CH2C(O)CH2O adsorbed on the Cu (111) facet | optB88-vdW//rev-vdW-DF2 (remark: the same calculation in rev-vdW-DF2 missed its lab check) | formation energy taking CH4(g), H2O(g) and H2(g) as reference states: 3.85 eV
MoCpCl adsorbed on Mo(110) | r²SCAN+rVV10//rev-vdW-DF2 (remark: the same calculation in rev-vdW-DF2 missed its lab check) | formation energy relative to Mo(s), CH4(g), HCl(g) and H2(g): 2.91 eV
Rh(CH3NC(CH3)NCH2)(CO)2 adsorbed on Rh(111) precovered with 23.5 B per nm², 1.57 nm² cell | RPBE//rev-vdW-DF2 (remark: the same calculation in rev-vdW-DF2 missed its lab check on clean surfaces; the surface itself rearranges; the layer rearranges into a lower form than its reference; an adsorbed state may be short-lived; the search may have missed a lower arrangement of the layer) | energy of formation from Rh(s), CH4(g), NH3(g), H2O(g) and H2(g): 8.60 eV
SiH3 adsorbed on Si-terminated C54-TiSi2(111) precovered with 17.6 Ti per nm², 1.36 nm² cell | r²SCAN+rVV10//rev-vdW-DF2 (remark: the same calculation in rev-vdW-DF2 missed its lab check on clean surfaces; the program warned about an electronic state; an adsorbed state may be short-lived) | ΔE_form (ref. SiH4(g) and H2(g)): -2.18 eV | shift in adsorption energy vs. the clean surface (positive if weaker): -1.75 eV
substitutional F at the O site in amorphous InGaZnO4, O site, original bond lengths 1.92 Å (Ga) and 1.94, 1.99, 2.06 Å (Zn), Fermi energy at the CBM, relative to ½F2 and ½O2 | HSE06 (relaxed in HSE06) (remark: a learned potential made the glass; not checked against measurements; one site in one model) | formation energy in charge state +1: -0.29 eV | formation energy in charge state -1: 1.19 eV
cyclic adsorbate cyclo[CCHCHCHCH] on a Ru(0001) slab | rev-vdW-DF2 (remark: this method missed its lab check) | ΔE_form (ref. CH4(g) and H2(g)): 4.50 eV
F on O's site in amorphous In-Ga oxide (In:Ga = 3:1), at an O site originally bonded to Ga at 1.84 Å, Ga at 1.88 Å, In at 2.18 Å, Fermi level at the conduction band minimum, against ½F2 and ½O2 | HISS (remark: a learned potential made the glass; not checked against measurements; one site in one model; in a larger cell the conduction band may take its electrons) | formation energy in charge state -1: 1.27 eV
cyclo-C(CH2CH3)CH2CH2CH2CH2_ads at the Ni/Si-terminated NiSi(111) surface | optB88-vdW//rev-vdW-DF2 (remark: the same calculation in rev-vdW-DF2 missed its lab check) | ΔE_form (ref. CH4(g) and H2(g)): 3.94 eV
CHCC adsorbed on the Ni (111) facet | optB88-vdW//rev-vdW-DF2 (remark: the same calculation in rev-vdW-DF2 missed its lab check) | ΔE_form (ref. CH4(g) and H2(g)): 4.43 eV
substitutional N at the O site in a-InGaZnO with In:Ga:Zn = 1:1:4, mean over sites, EF = E_CBM, vs. ½N2 and ½O2 | DD-PBE0 (remark: a learned potential made the glass; not checked against measurements, and a related check on crystals missed; a single hole may be bound too weakly) | formation energy in charge state 0: 4.66 eV